DFT results

r2SCAN gives Ni₄CuCo₃ (Cm, No. 8) (biaxially strained by +3% in the (001) plane) an a of 16.72 Å, a b lattice parameter of 2.522 Å, a c lattice constant of 4.258 Å, a density of 8.832 g/cc, an average nearest-neighbour interatomic distance of 2.456 Å and a minimum distance from Co to its nearest neighbors of 2.428 Å.

TASK gives COSe (R3m) (+4.5% biaxial strain in the (10-10) plane, other dimensions held) (remark: doubtful) an electron band mass of 3.87 mₑ.